Calculated properties

Task: estimate the PET-OMat-S (machine-learned potential) result for Fe4Ir (I4/m) (-1.2% biaxial strain in the (100) plane).
Answer: volume 12.2 Å3/atom

Q: What does SCAN give for Y2TaNbSn2 (P-4m2)?
A: The volume is 23.6 Å3/atom.

Q: What does GGA-PBEsol give for Ta2RuPt (Cmmm) (uniaxial strain ∥ [001]: -0.8%)?
A: The volume is 15.7 Å3/atom.

Task: estimate the MS0 result for SrZrPI (R3m).
Answer: volume 27.8 Å3/atom

Q: What does MACE-MPA-0 (machine-learned potential) give for Y2NiAl4Si2 (I4/mmm)?
A: The volume is 18.2 Å3/atom.

Q: What does WC give for MgLuCu2 (Fm-3m)?
A: The volume is 17.0 Å3/atom.

Task: estimate the GGA-PBEsol result for LaAlS3 (R-3c) (+3% uniaxial strain along [1-100]).
Answer: volume 20.1 Å3/atom

Q: What does DFT-LDA give for NiB4 (R-3m) (under biaxial strain of +1.6% in the (0001) plane)?
A: The volume is 7.2 Å3/atom.

Task: estimate the r2SCAN+rVV10 result for Ti2Al7 (Fmmm).
Answer: volume 15.8 Å3/atom

Q: What does MACE-MPA-0 (machine-learned potential) give for Ti6Fe2Co3Ir (I4mm) (under biaxial strain of -4.5% in the (110) plane)?
A: The volume is 13.1 Å3/atom.

Task: estimate the GGA-PBEsol result for Cs3Ag3As2 (R-3m).
Answer: volume 31.7 Å3/atom

Q: What does HSE give for RhCo2Ir2Al5 (P4/mmm) (remark: doubtful)?
A: The volume is 12.7 Å3/atom.

Q: What does PET-MAD-S 1.6 (machine-learned potential) give for Ti2ZrTaW4Si4 (Amm2)?
A: The volume is 15.1 Å3/atom.

Q: What does GGA-PBEsol give for MnGa4 (Im-3m) (-1% biaxial strain in the (110) plane) (remark: not the ground state)?
A: The volume is 16.5 Å3/atom.

Task: estimate the N12 result for MgHg7S4Se4 (P3m1) (under biaxial strain of -1.2% in the (11-20) plane).
Answer: volume 26.9 Å3/atom

Task: estimate the r²SCAN result for ScHfNO2 (I2_12_12_1).
Answer: volume 12.2 Å3/atom

Task: estimate the r²SCAN result for Hg8SeTe7 (Pmm2).
Answer: volume 34.8 Å3/atom

Q: What does SOGGA give for Cu2CdGeTe4 (I-42m) (under biaxial strain of +1.2% in the (001) plane)?
A: The volume is 27.8 Å3/atom.

Q: What does PET-OMat-S (machine-learned potential) give for AlB6P7 (R3)?
A: The volume is 12.9 Å3/atom.

Q: What does PET-OMat-S (machine-learned potential) give for NiVO4 (P2/c) (at p = 4.5 GPa)?
A: The volume is 9.9 Å3/atom.

Q: What does rev-vdW-DF2 give for Hg2Ga2S3Se (R3m)?
A: The volume is 26.2 Å3/atom.

Task: estimate the MACE-MPA-0 (machine-learned potential) result for Mo4CrMn3 (P4/mmm) (under biaxial strain of +2% in the (001) plane).
Answer: volume 13.7 Å3/atom

Task: estimate the PET-OMat-S (machine-learned potential) result for Cr2NiAu (P4/mmm) (uniaxial strain ∥ [110]: +1.2%).
Answer: volume 12.9 Å3/atom

Task: estimate the optB86b-vdW result for HfZr5O6 (P-62m).
Answer: volume 12.8 Å3/atom